Within GGA-PBEsol, ZrAgAl in P6̄m2, #187 (uniaxial [0001] strain of -0.75%) (remark: without LO-TO splitting) is found to have a highest zone-center phonon frequency of 311 cm-1.
Within SevenNet-l3i5 (machine-learned potential), ScTlSnBr6 in P312 (+1.5% uniaxial strain along [1-100]) is found to have a volume of 38.8 Å³/atom.
ZrRu₂Sb in P4/mmm, #123 was studied in r²SCAN, where its density of states within about 0.2 eV of the Fermi level equals 0.366 states/eV per atom, its mean Fermi velocity equals 4.488 10⁵ m/s, its Drude plasma energy (mean over directions) equals 3.660 eV, its Drude plasma energy (in the basal plane) equals 2.717 eV, its Drude plasma energy (along c) equals 5.043 eV and its resistivity times mean free path, ρλ (mean over directions) equals 20.00 10⁻¹⁶ Ω m².
AgCu₅ in P4/mmm, #123 (+1.5% uniaxial deformation along [110], cell otherwise fixed) was studied in HSE, where its density of states within about 0.2 eV of the Fermi level equals 0.240 states/eV per atom, its energy relative to the unstrained cell equals 1.090 meV/atom and its uniaxial stress, positive in tension equals 1.907 GPa.
Within HSE, Ru₃ZnSiGe in I4/mmm, #139 is found to have a calculated band gap of 0.00 eV.
Within r²SCAN, PbSnSSe in P2/m, #10 (uniaxial [100] strain of -1.5%) is found to have a longest distance from Sn to its first shell of neighbours of 2.966 Å and a mean transverse strain of 0.507 %.
Within rSCAN, HfCu3 in Pm-3m is found to have a density of states within about 0.2 eV of the Fermi level of 0.930 states/eV per atom and a mean Fermi velocity of 3.736 10⁵ m/s.
Within r²SCAN+D3(BJ), TaVSn₂ in Imm2, #44 is found to have a volume of 21.2 Å³/atom.
Ba2ZnCdSn2 in C2/m was studied in SOGGA (remark: doubtful: it includes the strain energy of another functional's geometry), where its formation energy equals -0.53 eV/atom.
L21 TaCo₂Al was studied in DFT-LDA (remark: doubtful), where its lowest optical phonon at the zone centre (negative if imaginary) equals 163.8 cm⁻¹.
Nb₃Te₂ in I4/mmm, #139 was studied in DFT-LDA, where its calculated band gap equals 0.00 eV.
ScTaN2 in R3m was studied in HSE (remark: doubtful: it includes the strain energy of another functional's geometry), where its formation energy equals -1.69 eV/atom.
ZnTl₂Se₄ in I4̄, #82 was studied in r²SCAN+D3(BJ), where its formation energy equals -0.41 eV/atom.
Bi2Sb2S3 in R-3m was studied in rVV10, where its formation energy equals -0.35 eV/atom.
KRbNa₂Cd₂Te₄ in C222, #21 was studied in GGA-PBEsol, where its bulk modulus equals 19 GPa.
Within r²SCAN, Mn4S3Te in Cm (remark: not the ground state) is found to have a largest spin moment on one atom of 4.550 μB.
NiC₂N₂SeS in Cm, #8 (uniaxial [010] strain of +1.5%) was studied in r²SCAN+rVV10, where its net magnetic moment equals 0.29 μB/atom.
Sc₃Ir₂Ag in P4/mmm, #123 was studied in r²SCAN, where its lowest optical phonon at the zone centre (negative if imaginary) equals 76.14 cm⁻¹.
LaRh2PtB in P4/mmm (on the lattice of YRh2PtB) was studied in r²SCAN, where its lowest optical phonon at the zone centre (negative if imaginary) equals 68.79 cm⁻¹.
Within r²SCAN, Sc₄Te₅S in P1̄, #2 (remark: doubtful: the gap is so narrow that the bands may be crossed or inverted) is found to have a calculated band gap of 0.14 eV.
Sc₃O₄Br in P4/mmm, #123 was studied in GGA-PBEsol, where its lowest optical phonon at the zone centre (negative if imaginary) equals -58.03 cm⁻¹, its mean electronic relative permittivity equals 5.071, its long-wavelength refractive index (mean over directions) equals 2.252 and its birefringence (extraordinary less ordinary index) equals -0.280.
HfTa₂WO₁₀ in P4mm, #99 (+5.4% shear, axes [110] and [001]) was studied in CHGNet 0.3.0 (machine-learned potential), where its lowest optical phonon at the zone centre (negative if imaginary) equals 13.36 cm⁻¹.
KBeSb in P6̄m2, #187 was studied in PET-MAD-S 1.6+D3(BJ) (machine-learned potential), where its volume equals 27.1 Å³/atom.
Ti₃Sn in Pm3̄m, #221 (+1% uniaxial deformation along [111], cell otherwise fixed) was studied in vdW-DF-cx (remark: without LO-TO splitting), where its highest zone-center phonon frequency equals 246 cm-1.